Computed values

| crystal | symmetry | case | functional | remark | result |
|---|---|---|---|---|---|
| Hg2STe | R3m | - | RPBE | - | DOS near EF (about ±0.2 eV) 0.051 states/eV per atom |
| CdMnTe2 | P-3m1 | - | r²SCAN | - | DOS near EF (about ±0.2 eV) 0.075 states/eV per atom; DOS spin polarization near EF 89.58 %; highest spin moment of any atom 4.313 μ_B |
| Ni3Co4Fe | P-4m2 | - | PBE | doubtful: the average over energy may be far from the value at the Fermi level itself, and can even change the other way | DOS near EF (about ±0.2 eV) 0.986 states/eV per atom |
| AlCuPt | P3m1 | pressurized to 9 GPa | PBEsol+SOC | - | DOS near EF (about ±0.2 eV) 0.439 states/eV per atom; mean carrier speed at the Fermi energy 6.722 10⁵ m/s |
| rhodium | P6_3/mmc | - | r²SCAN | - | DOS near EF (about ±0.2 eV) 1.446 states/eV per atom; mean carrier speed at the Fermi energy 4.281 10⁵ m/s |
| Cu2SrBaO4 | Amm2 | +1.6% axial strain in the [100] direction | PBEsol | - | DOS near EF (about ±0.2 eV) 0.184 states/eV per atom |
| Tl3CdNa4 | P-4m2 | - | PBEsol | - | DOS near EF (about ±0.2 eV) 0.276 states/eV per atom |
| Ni2GeSi | P2_1 | - | PBEsol | - | DOS near EF (about ±0.2 eV) 0.357 states/eV per atom |
| Ta3Ge4Si2 | C2 | +2.25% shear strain between [010] and [001] | PBEsol | - | DOS near EF (about ±0.2 eV) 0.393 states/eV per atom; strain energy Es 2.952 meV per atom; stress in shear 2.717 GPa |
| Ge2BiGaTe5 | R3m | - | LDA | - | DOS near EF (about ±0.2 eV) 0.317 states/eV per atom |
| Ag | Fm-3m | +2% uniaxial strain along [001], other dimensions held | revPBE+D3(BJ) | - | DOS near EF (about ±0.2 eV) 0.261 states/eV per atom; mean carrier speed at the Fermi energy 14.38 10⁵ m/s; strain energy Es 2.354 meV per atom; uniaxial stress σ (positive in tension) 2.624 GPa |
| Sn2Pd2Eu | P4/nmm | - | PBEsol | doubtful | DOS near EF (about ±0.2 eV) 1.024 states/eV per atom; DOS spin polarization near EF 55.57 % |
| AlB3N2P2 | P3m1 | - | PBE+D3(BJ) | - | DOS near EF (about ±0.2 eV) 0.163 states/eV per atom |
| CuGe2SnO5 | P3m1 | +1.5% (0001) biaxial strain | r²SCAN+rVV10 | - | DOS near EF (about ±0.2 eV) 0.230 states/eV per atom; DOS spin polarization near EF -39.75 %; highest spin moment of any atom 0.156 μ_B |
| Cu2LaSi2 | I4/mmm | - | r²SCAN | - | DOS near EF (about ±0.2 eV) 0.273 states/eV per atom |
| CuGeO2 | P4/nmm | - | LDA | - | DOS near EF (about ±0.2 eV) 0.357 states/eV per atom |
| C49-titanium disilicide | - | -1% axial strain in the [010] direction | PBEsol | - | DOS near EF (about ±0.2 eV) 0.274 states/eV per atom |
| NiFeB2 | I-4m2 | -3.6% (001) biaxial strain | PBE | - | DOS near EF (about ±0.2 eV) 0.546 states/eV per atom; DOS spin polarization near EF -18.55 %; highest spin moment of any atom 1.223 μ_B; strain energy Es 30.41 meV per atom; ⟨σ∥⟩ (tension positive) -17.29 GPa |
| TaVRu2 | P4/mmm | -2.25% biaxial strain in the (001) plane, other dimensions held | LDA | - | DOS near EF (about ±0.2 eV) 0.893 states/eV per atom; mean carrier speed at the Fermi energy 3.840 10⁵ m/s |
| 1T-titanium diselenide | - | - | LDA (VWN) | - | DOS near EF (about ±0.2 eV) 0.326 states/eV per atom; mean carrier speed at the Fermi energy 4.253 10⁵ m/s |
| Al2CoCu | Fm-3m | - | PBE | - | DOS near EF (about ±0.2 eV) 0.532 states/eV per atom; mean carrier speed at the Fermi energy 5.431 10⁵ m/s |
| LaZrBr2 | - | sheet | LDA | - | DOS near EF (about ±0.2 eV) 1.196 states/eV per atom |
| titanium trialuminide | I4/mmm | in the unit cell of HfAl3 | optB88-vdW | - | DOS near EF (about ±0.2 eV) 0.359 states/eV per atom |
| Li3Ge2 | P4/mbm | - | PBEsol | doubtful | DOS near EF (about ±0.2 eV) 0.277 states/eV per atom |
| hcp yttrium | - | -0.75% axial strain in the [11-20] direction | r²SCAN | - | DOS near EF (about ±0.2 eV) 1.881 states/eV per atom; mean carrier speed at the Fermi energy 2.766 10⁵ m/s; strain energy Es 0.436 meV per atom; uniaxial stress σ (positive in tension) -0.488 GPa |
| ReMoSe4 | P-6m2 | - | r²SCAN | - | DOS near EF (about ±0.2 eV) 0.539 states/eV per atom |
| CuNiTi2 | P4/mmm | - | LDA | - | DOS near EF (about ±0.2 eV) 1.405 states/eV per atom; mean carrier speed at the Fermi energy 2.338 10⁵ m/s |
| Sn3Si2C3 | Amm2 | - | PBE | - | DOS near EF (about ±0.2 eV) 0.371 states/eV per atom |
| rutile VO2 | P42/mnm | - | PBEsol | - | DOS near EF (about ±0.2 eV) 0.780 states/eV per atom |
| Si5CGe4 | R3m | +3% biaxial strain in the (0001) plane | GFN1-xTB (tight binding) | - | DOS near EF (about ±0.2 eV) 0.053 states/eV per atom; strain energy Es 21.26 meV per atom; ⟨σ∥⟩ (tension positive) 5.244 GPa |
| Ga2Sn2S5 | P-3m1 | - | rev-vdW-DF2 | - | DOS near EF (about ±0.2 eV) 0.180 states/eV per atom |
| Ru3WTi2 | Cmmm | -1.5% axial strain in the [100] direction | PBE | - | DOS near EF (about ±0.2 eV) 1.013 states/eV per atom; strain energy Es 2.486 meV per atom; uniaxial stress σ (positive in tension) -3.174 GPa |